DFT results

Calculations on KDySiS$_4$ (space group P2$_1$) with r2SCAN shifted to the HSE06 gap (remark: 4f levels left out) yield an absorption threshold for vertical transitions at α = 1 μm⁻¹ of 4.13 eV, a theoretical offset of the absorption onset above the band gap of 0.25 eV, an absorption threshold for vertical transitions at α = 10 μm⁻¹ of 4.56 eV, an α$_{dir}$(589 nm) of 0.00 per μm and a limiting efficiency of a 0.5-micrometre-thick solar cell based on the direct absorption spectrum of 0.0 %. With r2SCAN shifted to the HSE06 gap, we obtain for Ca5(BO3)3F (space group Cm) a RI at 589 nm (15° from the c axis) of 1.64, a refractive index n$_b$ at 589 nm of 1.67 and a 589 nm refractive index along an indicatrix axis inclined at 26° to a of 1.68. With DFT (r2SCAN), we obtain for the 119Sn Mössbauer spectrum of Hf9InSn2 (space group P4/mmm) a δ$_{IS}$ (Sn, rel. to CaSnO$_3$ or SnO$_2$) of 1.38 mm/s, an electric quadrupole splitting at the tin nucleus of 0.03 mm/s, an EFG V$_{zz}$ (Sn) of -0.42 ×10²¹ V/m² and an EFG asymmetry parameter η at the Sn site of 0.00. Calculations on RbPSe$_3$ (space group P3$_1$21) with r2SCAN+rVV10 yield a bulk modulus of 18 GPa. With r2SCAN+rVV10, we obtain for TaNSe (space group R$\bar{3}$m) an ab-plane hole mass of 0.32 m_0 and a hole effective mass along the c axis of 6.1 m_0. Calculations on La$_5$Co$_2$Zn$_2$ intermetallic (space group Cmce) with DFT (r2SCAN) yield an average Bader volume per La atom of 25.9 Å^3, an average Bader volume per Co atom of 21.7 Å^3 and an average Bader volume per Zn atom of 30.7 Å^3. With DFT (r2SCAN), we obtain for LaIr$_2$AlB (lanthanum iridium aluminum boride) (space group Cmcm) an unscreened Drude plasma frequency ħω_p of 3.66 eV, a smallest principal Drude plasma energy ħω_p of 2.51 eV, a first (lowest) plasmon energy of 15.57 eV, an opaque-surface solar absorptance α$_{sol}$ of 46 %, a VLT (10 nm film) of 28 % and an energy width ΔE of the hyperbolic window of 0.00 eV. With DFT (r2SCAN), we obtain for ScMn$_3$Ni$_8$ intermetallic (space group P3m1) an average Bader volume per Sc atom of 10.0 Å^3, an average Bader volume per Mn atom of 12.1 Å^3 and an average Bader volume per Ni atom of 12.8 Å^3. With DFT (r2SCAN), we obtain for Ag$_2$SbTeS$_4$ (space group C2/c) an average Bader volume per Ag atom of 19.0 Å^3, an average Bader volume per Sb atom of 20.3 Å^3, an average Bader volume per Te atom of 24.8 Å^3 and an average Bader volume per S atom of 22.9 Å^3. Calculations on NaSc2PaO6 (space group R3) with DFT (r2SCAN) yield a DOS effective mass m$_d$* of the conduction band of 31 m_0, an effective density of states in the conduction band at 300 K of 4.4e+21 cm⁻³, an energy separation to the next conduction band of 0.40 eV, an effective mass of a hole (m*$_h$) of 4.1 m_0, a m$_{dh}$* of 11 m_0 and a N$_v$ at 300 K of 9.1e+20 cm⁻³. With DFT (r2SCAN), we obtain for LiSnO(AsO$_4$) (space group C2/c) an energy spacing of the two uppermost valence bands of 0.24 eV. With r2SCAN+rVV10, we obtain for MgInAlSe$_4$ (magnesium indium aluminum selenide) (space group I$\bar{4}$) an ab-plane hole mass of 2.3 m_0 and a hole effective mass along the c axis of 2.5 m_0. With DFT (r2SCAN), we obtain for Nd$_2$AlGe$_6$ (neodymium aluminum germanide) (space group C2/m) a ρλ figure of merit along the worst transport axis of 67.3 ×10⁻¹⁶ Ω m². Calculations on NbRuPtZn (space group I-4m2) with DFT (r2SCAN) yield an ε″ (interband, 3 eV) of 27 and an ε″ (interband, 5 eV) of 9.2. With DFT (r2SCAN), we obtain for YZr$_4$S$_8$ (yttrium zirconium sulfide) (space group R$\bar{3}$m) a CIELAB lightness L* of 57, a color coordinate a* of -6, a CIE 1976 b* coordinate of -17 and a CIELAB chroma C* of 18. Calculations on Ba$_2$C$_2$At (space group C2/c) with r2SCAN+rVV10 yield a λ at the reflectance dip of 500 nm and a dip reflectivity R$_{dip}$ of 8 %. Calculations on RaB2C2 (space group I4/mcm) with DFT (r2SCAN) yield an average QTAIM charge of Ra of 1.42 e, an average QTAIM charge of B of 1.80 e and an average QTAIM charge of C of -2.51 e. With DFT (r2SCAN), we obtain for Cu$_{10}$Ge$_3$ (copper germanide) (space group P6$_3$/m) an ε″ (interband, 3 eV) of 13 and an ε″ (interband, 5 eV) of 7.2. Calculations on Sc3Pt3Al8 (space group C2/m) with DFT (r2SCAN) yield an energy width ΔE of the hyperbolic window of 0.00 eV and a mean ε2 over 800–2500 nm (interband only, no Drude term) of 39. With r2SCAN+rVV10, we obtain for rhombohedral BiI$_3$ a conduction-band effective mass of 0.83 m_0. With DFT (r2SCAN), we obtain for Sc$_3$SiSe$_2$ (space group Immm) a free-carrier plasma frequency of 3.82 eV, a r.m.s. Fermi speed of 5.99 ×10⁵ m/s, a ρ$_0$ × λ of 20.7 ×10⁻¹⁶ Ω m², a plasma frequency along the direction where it is lowest of 3.54 eV, a highest plasma frequency ω$_p$ in any direction of 4.26 eV and a resistivity–mean free path product along the best axis of 17.9 ×10⁻¹⁶ Ω m². Calculations on YSc$_2$MgRh$_4$ intermetallic (space group R$\bar{3}$m) with DFT (r2SCAN) yield a bulk modulus of 134 GPa. With DFT (r2SCAN), we obtain for SrRhC$_2$ (strontium rhodium carbide) (space group Amm2) a R(450 nm) of 41 %, a R(550 nm) of 48 %, a R(633 nm) of 43 % and a R(650 nm) of 42 %. With DFT (r2SCAN), we obtain for Sr$_2$NiZn$_4$Ga$_3$ intermetallic (space group P$\bar{4}$m2) a DOS at E$_F$ of 0.39 per eV per atom.